{"formula": "ordered MgSe0.4Te0.6", "sg": "C2/m, no. 12", "case": "(100) face, film thickness 13.7 Å", "xc": "r2SCAN meta-GGA", "IP [eV]": 5.42}